Sr<sub>6</sub>S<sub>5</sub>Se [#12], ε<sub>biax</sub> = +2.25% in the (001) plane, all other strains zero | r2SCAN meta-GGA (remark: without LO-TO splitting) | ω<sub>max</sub>(Γ) 227 cm⁻¹
Al<sub>2</sub>Co<sub>3</sub>Nb [#123], under 5 GPa | HSEsol (remark: without LO-TO splitting) | ω<sub>max</sub>(Γ) 421 cm⁻¹
NiGaAl [F-43m] | HSE06 hybrid DFT (remark: without LO-TO splitting) | ω<sub>max</sub>(Γ) 283 cm⁻¹
Cd3ZnSe2Te2 [R3m] | r2SCAN meta-GGA (remark: without LO-TO splitting) | ω<sub>max</sub>(Γ) 192 cm⁻¹
WTa<sub>2</sub>GeSi<sub>5</sub> [#5] | PET-OMat-S (machine-learned potential) (remark: without LO-TO splitting) | ω<sub>max</sub>(Γ) 399 cm⁻¹
Cs2SF4Cl2 [I4/m] | GGA-PBEsol (remark: without LO-TO splitting) | ω<sub>max</sub>(Γ) 485 cm⁻¹
Pd<sub>2</sub>RuMg [#123] | PET-OMat-S (machine-learned potential) (remark: without LO-TO splitting) | ω<sub>max</sub>(Γ) 289 cm⁻¹
Zn<sub>4</sub>MgS<sub>4</sub>Se [#44] | r2SCAN meta-GGA (remark: without LO-TO splitting) | ω<sub>max</sub>(Γ) 401 cm⁻¹